First-principles data

crystal, symmetry, case, functional, electronic density of states near the Fermi level (within about 0.4 eV) [states/eV per atom]
AlAu4Pd, Amm2, "cadmium dopant on a palladium site, 1 in every 6 substituted", DFT-LDA, 0.339
InZnCa, P31m, -, DFT-LDA, 0.596